(11-20)-oriented rhombohedral ordered Cd0.8Zn0.2O surface (#160), t_film = 5.2 Å | HSE06 | VBM depth below vacuum 6.35 eV
TeAsI (P21/m), sheet, 1 layer | r²SCAN+D3(BJ) | VBM depth below vacuum 5.65 eV
MgCdHg3S5 (R3m), (11-20) surface, 6.2 Å film | HSEsol | VBM depth below vacuum 6.30 eV
(010)-oriented monoclinic ordered Mg0.2Cd0.8Se0.2Te0.8 surface (#8), t_film = 6.8 Å | TM | VBM depth below vacuum 5.47 eV
SrPtO3 (R-3), (11-20) surface, 11.1 Å film | HSEsol+SOC | VBM depth below vacuum 5.54 eV
ThCl4 (I41/a), (001) surface, 12.8 Å film | PBEsol | VBM depth below vacuum 8.34 eV
Ca2AsI (R-3m), (11-20) surface, 10.8 Å film | TASK | VBM depth below vacuum 3.71 eV
Ga2AlAsSe3 (Cm), (010) surface, 3.9 Å film | HSE12 | VBM depth below vacuum 6.78 eV
(10-10)-oriented wurtzite boron phosphide surface, t_film = 13.8 Å | r2SCAN | VBM depth below vacuum 5.09 eV
(11-20)-oriented rhombohedral ordered Cd0.4Zn0.6S0.4Se0.6 surface (#160), t_film = 4.0 Å | HSE06 | VBM depth below vacuum 6.52 eV
(010)-oriented monoclinic beryllium zinc telluride BeZnTe2 surface (#8), t_film = 10.3 Å | SCAN+rVV10 | VBM depth below vacuum 5.45 eV
CuCd2InS4 (I-42m), (100) surface, 11.3 Å film | HSE06 | VBM depth below vacuum 5.65 eV
(010)-oriented monoclinic Rb5H3Cl2 surface (#12), t_film = 6.5 Å | r2SCAN (remark: doubtful: the cells may differ in a second way, such as a distortion that only some of them made, so their differences needn't come from the stated change) | VBM depth below vacuum 3.60 eV
(11-20)-oriented hexagonal K6AsBi surface (#187), t_film = 14.9 Å | HISS | VBM depth below vacuum 2.79 eV
(001)-oriented orthorhombic barium silver hafnium selenide BaAg2HfSe4 surface (#23), t_film = 4.2 Å | HSE06 | VBM depth below vacuum 6.19 eV
KAt (Fm-3m), (001) surface, 14.4 Å film | WC | VBM depth below vacuum 5.49 eV